PtNi5 [P-6m2] by HSE06 (remark: doubtful: the cell isn't fully relaxed) => electronic DOS in a window of about ±0.2 eV centered on the Fermi energy 0.576 states/eV per atom, spin polarization ratio near the Fermi energy -56.93 %, max. atomic spin moment m_s 1.177 μ_B
Mg2Pd3Sc [P4/mmm, tetragonal] by r2SCAN+SOC => E_form -0.8 eV atom⁻¹
Ge2HfLaPt2 [P-3m1, trigonal] by SevenNet-l3i5 (machine-learned potential) => incompressibility 116 GPa
YScInGa [F-43m] by r2SCAN+D3(BJ) => V/N 22 Å³/atom
TlLaF4 [P4/mmm] by PBEsol (remark: without LO-TO splitting) => maximum zone-center phonon frequency (no LO-TO splitting) 367 cm⁻¹
Ge7Sn [Cm, monoclinic] by SevenNet-0 (machine-learned potential) => lowest q = 0 optical phonon frequency ν_opt (minus sign if imaginary) 42.62 cm⁻¹
Ag3Rh [P63/mmc, hexagonal] by PBEsol => intrinsic resistivity at 300 K 15 μΩ cm
CaCoLaRh [Amm2, orthorhombic] by PBEsol (remark: without LO-TO splitting) => maximum zone-center phonon frequency (no LO-TO splitting) 287 cm⁻¹
V2WIn [P4/mmm] by PBEsol+DMFT => theoretical electronic band gap 0.0 eV
ZrCo3B [Pm-3m], on the lattice of ZrRh3B by r2SCAN => electronic DOS in a window of about ±0.2 eV centered on the Fermi energy 0.371 states/eV per atom, spin polarization ratio near the Fermi energy 18.78 %, max. atomic spin moment m_s 1.594 μ_B
Au6CaLi2Mg3 [Cmmm, orthorhombic] by HSE03 => V/N 18 Å³/atom
Sb2Se2Te [R3m, rhombohedral], +2.4% uniaxial strain along [1-100], other dimensions held by HSE06+D3(BJ) => theoretical lowest direct bandgap 0.451 eV, strain energy per atom 4.514 meV/atom, applied uniaxial stress (σ > 0 for tension) 2.318 GPa
CHf2N2V2 [Imm2, orthorhombic] by PBEsol => E_form -1.1 eV atom⁻¹
ZnAg3 [Pm-3m] by PET-OMAD-S (machine-learned potential) => E_form 0.0 eV atom⁻¹
PPdSc [F-43m, cubic], on the lattice of ScPdAs by HSE06 => theoretical lowest direct bandgap 1.202 eV
Mg2O6SiSn [R3, rhombohedral] by PBEsol => hole effective mass (harmonic mean over directions) 2.077 m_e, G_VRH 96.81 GPa, Young's modulus (Voigt–Reuss–Hill average) 243.6 GPa, largest normal-mode wavenumber at the simulation cell's Brillouin-zone center 692.2 cm⁻¹, mixing energy relative to MgSiO3 and MgSnO3 in the R-3 structure 32.40 meV/atom, Poisson's ratio from the Hill-averaged bulk and shear moduli 0.258
HgMgSe2 [P-4m2, tetragonal] by HSE06 => theoretical electronic band gap 1.5 eV
BiIn4Sb2Se [I-42m, tetragonal] by r2SCAN+SOC => electronic DOS in a window of about ±0.4 eV centered on the Fermi energy 0.286 states/eV per atom, mixing energy relative to In4Sb3Se and In4Bi3Se in the I-42m structure -0.396 meV/atom
PdIn [Pm-3m], -0.8% uniaxial strain along [110] by PBEsol (remark: without LO-TO splitting) => maximum zone-center phonon frequency (no LO-TO splitting) 149 cm⁻¹
AsCs5CuSb [R3m, rhombohedral] by ωB97X => theoretical lowest direct bandgap 5.536 eV
HfTi3Cu2 [P4mm] by PET-OMat-S (machine-learned potential) => V/N 16 Å³/atom
GaO4Ta [Cmmm, orthorhombic] by HSE06 => maximum first-shell bond length around oxygen 2.059 angstrom
CuY3Zn2 [P4/mmm, tetragonal] by r2SCAN => V/N 22 Å³/atom
Mg2NiZn [P4/mmm, tetragonal] by LDA => E_form -0.1 eV atom⁻¹
TaNbInC [P-3m1] by r2SCAN => V/N 16 Å³/atom
Ag2CaP2Sr [P-3m1, trigonal] by HSE06 => theoretical lowest direct bandgap 0.888 eV
HfZrGe2As2 [P4mm] by SevenNet-l3i5 (machine-learned potential) => G_VRH 57.03 GPa, Young's modulus (Voigt–Reuss–Hill average) 147.7 GPa, single-crystal elastic constant C11 187.5 GPa, single-crystal elastic constant C12 94.08 GPa, single-crystal elastic constant C13 79.29 GPa, single-crystal elastic constant C33 196.9 GPa
HfNi6Sc3Zr2 [C2/m, monoclinic], +1% biaxial strain in the (001) plane by PBEsol => electronic DOS in a window of about ±0.4 eV centered on the Fermi energy 0.887 states/eV per atom, strain energy per atom 1.642 meV/atom, mean in-plane stress σ_∥ (positive = tensile) 1.638 GPa
MnP-type NiSi [Pnma], -1% uniaxial strain along [001] by HSE06 => electronic DOS in a window of about ±0.2 eV centered on the Fermi energy 0.183 states/eV per atom
BaSiSr [F-43m, cubic] by PET-MAD-S 1.6+D3(BJ) (machine-learned potential) => incompressibility 29 GPa
Ge3Si2Sn [Cm, monoclinic], +1% biaxial strain in the (001) plane by r2SCAN => V/N 24 Å³/atom
H6IrLiSr [F-43m, cubic] by r2SCAN => E_form -0.6 eV atom⁻¹